Compound, Space group, Method, B0 [GPa]
InMo₃Se₃, "P6₃/m, #176", r²SCAN+rVV10, 46
Th₇Ni₃, "P6₃mc, #186", r2SCAN meta-GGA, 74
C₆H₆CaCl₂N₂O, "Pc, #7", r²SCAN+rVV10, 15
BaZn(CO₃)F₂, "P6₃/m, #176", r2SCAN meta-GGA, 70
Mn₃Sn₂S₂, "R3̄m, #166", r2SCAN meta-GGA, 46
CsH3P2O6, P-1, r2SCAN meta-GGA, 20
CsCrBr3, C2/c, r²SCAN+U+rVV10, 18
BaCdGe, "P6₃/mmc, #194", r2SCAN meta-GGA, 40
CoTi₄S₈, "C2/m, #12", r2SCAN meta-GGA, 64
Sr₂NbMoO₆, "C2/m, #12", r²SCAN+U, 169
SrCa₂Zn₄, "Immm, #71", r2SCAN meta-GGA, 35
TaRh₂, "Cmmm, #65", r2SCAN meta-GGA, 272